r²SCAN gives the (101) surface of SrRh2Sn2 (I4/mmm) (4.1 Å film) (remark: doubtful) a density of electronic states g(E) within roughly 0.2 eV on either side of the Fermi level of 0.714 states/eV per atom.
HSE gives the (110) surface of VRuGa (I4mm) (10.6 Å film) a density of electronic states g(E) within roughly 0.2 eV on either side of the Fermi level of 0.415 states/eV per atom.
GGA-PBEsol predicts that HfZr$_2$ (P6/mmm) has a density of electronic states g(E) within roughly 0.2 eV on either side of the Fermi level of 0.781 states/eV per atom and a mean Fermi velocity ⟨v$_F$⟩ of 3.755 10⁵ m/s.
r²SCAN gives Mg$_4$HfAg$_5$ (P4/mmm) a density of electronic states g(E) within roughly 0.2 eV on either side of the Fermi level of 0.437 states/eV per atom.
LDA gives a (100) slab of Sc$_5$Bi (Cmmm) (t$_{film}$ = 4.5 Å) a density of electronic states g(E) within roughly 0.2 eV on either side of the Fermi level of 2.095 states/eV per atom.
r²SCAN gives a (001) slab of Rh$_8$Co (I4/mmm) (t$_{film}$ = 7.5 Å) (remark: not the ground state) a density of electronic states g(E) within roughly 0.2 eV on either side of the Fermi level of 1.462 states/eV per atom, a near-E$_F$ spin polarization of -6.36 % and a highest spin moment of any atom of 2.200 μ_B.
r2SCAN+rVV10 predicts that a (0001) slab of Co$_2$Ga$_2$Sn (P$\bar{3}$m1) (t$_{film}$ = 9.7 Å) has a density of electronic states g(E) within roughly 0.2 eV on either side of the Fermi level of 0.698 states/eV per atom.
LDA gives the (110) surface of MgTaRu2 (Fm-3m) (6.6 Å film) a density of electronic states g(E) within roughly 0.2 eV on either side of the Fermi level of 0.789 states/eV per atom.
LDA gives Mg2Au2Ag3 (C2/m) a density of electronic states g(E) within roughly 0.2 eV on either side of the Fermi level of 0.260 states/eV per atom.
HSE predicts that a (10$\bar{1}$0)-oriented slab of Mg$_2$Eu (ca. 11 Å thick) has a density of electronic states g(E) within roughly 0.2 eV on either side of the Fermi level of 0.614 states/eV per atom, a near-E$_F$ spin polarization of 11.63 % and a highest spin moment of any atom of 7.193 μ_B.
GGA-PBEsol gives a (110) slab of Ti$_2$NbSb (P4/mmm) (t$_{film}$ = 12.2 Å) a density of electronic states g(E) within roughly 0.2 eV on either side of the Fermi level of 0.882 states/eV per atom.
WC gives LaYPd$_2$In$_4$ (Amm2) a density of electronic states g(E) within roughly 0.2 eV on either side of the Fermi level of 0.613 states/eV per atom.